Calculated properties

| compound | method | trap depth E$_t$ for the first electron [eV] | optical trap depth of the first electron [eV] | correlation energy U of the defect center [eV] |
|---|---|---|---|---|
| threefold N beside Sn and Nb in HfO2 at Δμ(O) = −3 eV | VASP (PBEsol, Makov-Payne) | 0.604 | 1.22 | -0.00346 |